Calculated properties

| compound | system | functional | result |
|---|---|---|---|
| cubic diamond (C) | complex of a substitutional S dopant and a substitutional N dopant, charge +2, spin 1/2, about C3v symmetry, nucleus: C with 3 C at 1.52 to 1.53 Å and 1 S at 1.68 Å, 2.95 Å from the atom with the most spin, mean of 3 alike | PBEsol on HSE06 geometries | A_iso(¹³C) -4.26 MHz; ¹³C anisotropic hyperfine parameter b (A∥ = a + 2b) 1.57 MHz; spin density integrated over the atom's Voronoi cell 0.012 electrons |
| 4H-SiC | complex of substitutional Mg on the Si site and substitutional Mg on the Si site, 4H polytype, charge +1, spin 5/2, on the hexagonal site of Si and the quasi-cubic site of Si, about Cs symmetry, nucleus: C with 4 Si at 1.88 to 1.89 Å, 5.58 Å from the atom with the most spin, mean of 2 alike | HSE06 hybrid DFT | A_iso(¹³C) 3.19 MHz; ¹³C anisotropic hyperfine parameter b (A∥ = a + 2b) 2.06 MHz; spin density integrated over the atom's Voronoi cell 0.107 electrons; spin-up minus spin-down s occupation in the atom's PAW sphere 0.004 electrons; Np↑ − Np↓ in the atom's PAW sphere 0.065 electrons |